Computed values

We ran HSE06 (partly with r2SCAN force constants) + T-matrix on the Au_{i} defect in 3C-silicon carbide (net charge +1 e) (remark: not checked against measurements; the defect's scattering is probably a little low; a weak resonance can come from the cell's size; from a small supercell, whose images affect the defect strongly) and found that its resonant phonon-scattering frequency is 2.2 THz.
We ran rev-vdW-DF2 on r2SCAN+rVV10 geometries on the reaction B-O + H2 → B-H + H-O of one molecule with one B-O bond in BPSG oxide with atomic ratios B/Si = 3/14 and P/Si = 2/14 (simulation cell Si28B6P4O75) (one typical scissile bond of 1.37 Å, first coordination shell of the attacked B: 3 O, of the leaving O: 1 B and 1 Si subtending 138°) (remark: barely checked against measurements; the glass is a bond-switching model; probably about 0.2 eV too low, to judge by coupled cluster on molecules) and found that its transition-state energy (relative to the free gas and the empty glass) is 2.12 eV and its activation barrier (from the molecule's lowest state beside the bond) is 2.18 eV.